Calculated properties

Crystal & Space group & Theory & Remark & Highest zone-center phonon frequency [cm-1] \\
\hline
CdSn5Se6 & C2/m, No. 12 & PET-OMat-S (machine-learned potential) & without LO-TO splitting & 134 \\
Y5AuTe4 & I4/m & PET-OMAD-S (machine-learned potential) & without LO-TO splitting & 183 \\
BaCu2Si & P63/mmc, No. 194 & MACE-MPA-0 (machine-learned potential) & without LO-TO splitting & 281 \\
Y3PtAl3Ge2 & P-62m, No. 189 & MACE-MPA-0 (machine-learned potential) & without LO-TO splitting & 288 \\
Fe2PdAl2B2 & Cmmm, No. 65 & PET-OMat-S (machine-learned potential) & without LO-TO splitting & 858 \\
LaTiAlGe2 & I-4m2, No. 119 & DFT (PBEsol) & without LO-TO splitting & 305 \\
LaNi2GeSb & P4/nmm, No. 129 & PET-OMat-S (machine-learned potential) & without LO-TO splitting & 237 \\
BaSr2Au6 & P6/mmm, No. 191 & PET-OMat-S (machine-learned potential) & without LO-TO splitting & 130 \\
Ba4AsSe2 & Cmcm, No. 63 & MACE-MPA-0 (machine-learned potential) & without LO-TO splitting & 127 \\
In2CrTeO8 & Cmmm, No. 65 & DFT (PBEsol) & without LO-TO splitting & 743 \\
TiNbMo5 & Fmm2, No. 42 & PET-OMAD-S (machine-learned potential) & without LO-TO splitting & 250 \\
TaIrNiZn & I-4m2, No. 119 & DFT (PBEsol) & without LO-TO splitting & 222 \\
Pt7Ga2Sn & I4/mmm, No. 139 & PET-MAD-S 1.6 (machine-learned potential) & without LO-TO splitting & 248 \\
Zn6InGa8 & R-3, No. 148 & PET-MAD-S 1.6 (machine-learned potential) & without LO-TO splitting & 209 \\
W2MoGe3Si3 & I4mm, No. 107 & r2SCAN meta-GGA & without LO-TO splitting & 410 \\
KICl2 & P63/mmc, No. 194 & DFT (PBEsol) & without LO-TO splitting & 289 \\